First-principles data

FeAmO₃ (space group Pnma) | r2SCAN+U | enthalpy of formation: -2.54 eV per atom
MnPt5 (space group C2/m) | DFT-r2SCAN | mean Bader basin volume V_Bader of Mn: 9.9 Å3 | mean Bader basin volume V_Bader of Pt: 16.2 Å3
ScB₃O₆ (space group C2) | r2SCAN shifted to the HSE06 gap | real part of the refractive index for E ∥ b at 589 nm: 1.60 | refractive index for 589 nm light polarised at an angle of 24° to the a-axis: 1.61 | refractive index n for 589 nm light polarised at 19° to the c axis: 1.70
Ag₂BiO₃ (space group Pnna) | DFT-r2SCAN | imaginary part of the interband dielectric function at 3 eV: 5.0 | imaginary part of the interband dielectric function at 5 eV: 4.9
K₃P₁₁ (space group Pbcn) | r2SCAN+rVV10 shifted to the HSE06 gap | n_a(589 nm): 2.48 | real part of the refractive index for E ∥ b at 589 nm: 2.65 | refractive index at 589 nm for light polarized along c: 2.68
LiCa₂HgF₈ (space group P1̄) | DFT-r2SCAN | hull distance: 71 meV atom⁻¹ | cohesive energy of the solid: 4.11 eV per atom | ρ: 4.57 g/cm^3 | ΔH_f (incl. SOC): -3.012 eV per atom
TiC₂N₆H₁₂F₆ (space group C2/m) | r2SCAN+rVV10 | V/N: 9.3 Å³/atom
ErNiGe₂ (space group Immm) | DFT-r2SCAN | resistivity–mean free path product along the worst axis: 29.4 ×10⁻¹⁶ Ω m²
NiAu₂Sn₂ (space group I4₁/amd) | DFT-r2SCAN | resistivity–mean free path product along the worst axis: 14.7 ×10⁻¹⁶ Ω m²
MgNiCrO(PO₄)₂ (space group Pnma) | r2SCAN+U | effective electron mass in the b direction: 6.0 m0 | electron m* (∥ c): 36 m0
CaPd₈Pt₄ (space group I4/mmm) | DFT-r2SCAN | Pd–Pt nearest-neighbor distance: 2.63 angstrom | shortest Pd–Pd distance: 2.74 angstrom | Ca–Pd nearest-neighbor distance: 3.15 angstrom
SrLaCuGe₃ (space group Fmmm) | DFT-r2SCAN | imaginary part of the interband dielectric function at 0.5 eV: 9.0 | imaginary part of the interband dielectric function at 0.75 eV: 17 | imaginary part of the interband dielectric function at 1 eV: 16 | imaginary part of the interband dielectric function at 1.25 eV: 19 | imaginary part of the interband dielectric function at 1.5 eV: 18 | imaginary part of the interband dielectric function at 2 eV: 16
BiSbO3 (space group R-3) | r2SCAN+rVV10 | computed band-gap energy: 2.47 eV
Rb2CrO4 (space group Pnma) | DFT-r2SCAN | r2SCAN band gap without spin-orbit coupling: 3.42 eV
C₁₂H₁₈F₄O₆ (space group P2₁2₁2) | r2SCAN+rVV10 | electron effective mass: 7.60 m0
Ti3Ir2Cu (space group Cmmm) | DFT-r2SCAN | orbital-resolved DOS at E_F for Ti 3d (eV⁻¹ per Ti atom): 0.70 | orbital-resolved DOS at E_F for Ir 5d (eV⁻¹ per Ir atom): 0.26 | orbital-resolved DOS at E_F for Cu 3d (eV⁻¹ per Cu atom): 0.049
Sc₂Pt₉In (space group P4/mmm) | DFT-r2SCAN | mean Bader charge on scandium atoms: 1.72 e | mean Bader charge on platinum atoms: -0.51 e | mean Bader charge on indium atoms: 1.12 e
potassium sesquioxide (K₄(O₂)₃) (space group Cc) | DFT-r2SCAN | V/N: 16.8 Å³/atom
PbTcO₄Cl (space group Pmn2₁) | DFT-r2SCAN | lead 6s occupation number per atom: 1.9 | DOS-weighted average of E − E_VBM over occupied Pb 6s states: -5.23 eV | lead 6p occupation number per atom: 0.8 | DOS-weighted average of E − E_VBM over occupied Pb 6p states: -2.62 eV | technetium 4d occupation number per atom: 4.2 | DOS-weighted average of E − E_VBM over occupied Tc 4d states: -4.81 eV
Zr₃S₄ (space group Cmmm) | DFT-r2SCAN | volume-normalised absorption cross-section of a small spherical particle in water over 400–700 nm: 40 μm²/μm³ | volume-normalised absorption cross-section of a small spherical particle in water over 700–1350 nm: 5.3 μm²/μm³
low-temperature orthorhombic La₂NiO₄ | DFT-r2SCAN | mean atomic spin moment of nickel including its induced spin density: 1.82 μB
Rb₄BeSb₂ (space group R3̄m) | r2SCAN + spin-orbit coupling | SOC-corrected r2SCAN band gap: 1.31 eV
Cs₃ScSb₂ (space group Ibam) | r2SCAN+rVV10 | rate of change of the band gap with pressure: 133 meV/GPa | computed hydrostatic deformation potential of the gap (dE_g/dlnV): -1.81 eV | computed direct-gap volume deformation potential a_V: -1.81 eV | bulk modulus under hydrostatic loading: 13.6 GPa
KEu(SO₄)₂·H₂O (space group P2₁/c) | DFT-r2SCAN | magnetisation μ_0M: 0.37 T
Y₃CoAl₃Ge₂ (space group P6̄2m) | DFT-r2SCAN | bulk modulus B: 97 GPa
ordered YAs₀.₂P₀.₈ (space group Immm) | DFT-r2SCAN | real part of the relative permittivity at 633 nm: 7.9 | imaginary part of the relative permittivity at 633 nm: 10
LaYS₂ (space group R3̄m) | DFT-r2SCAN | free-carrier plasma energy without interband screening: 5.58 eV | minimum unscreened ħω_p over polarizations: 5.52 eV | first (lowest) plasmon energy: 2.97 eV | spectral width of the transmission window above the plasmon: 0.00 eV | plasmonic quality factor −ε_1/ε_2 at 633 nm: 1.8 | opaque-surface solar absorptance α_sol: 31 %
Fr₂VCl₅ (space group P4/mmm) | r2SCAN+U+rVV10 | V/N: 33.8 Å³/atom
GaCrV₂O₆ (space group R3) | DFT-HSE06 | computed band-gap energy: 2.61 eV
IrCu₅Zn₆ (space group Cmmm) | DFT-r2SCAN | orbital-resolved DOS at E_F for Ir 5d (eV⁻¹ per Ir atom): 0.73 | orbital-resolved DOS at E_F for Cu 3d (eV⁻¹ per Cu atom): 0.097 | orbital-resolved DOS at E_F for Zn 3d (eV⁻¹ per Zn atom): 0.008
IrInH6 (space group C2) | r2SCAN+rVV10 | valence-band hole effective mass at an angle of 4° to a: 0.28 m0 | m*_h,b: 0.92 m0 | valence-band hole effective mass at an angle of 4° to the reciprocal axis c*: 1.6 m0
CaMgZn₄ (space group F4̄3m) | DFT-r2SCAN | L*: 89 | CIELAB red-green coordinate a*: -3 | colour coordinate b*: -5 | C*: 6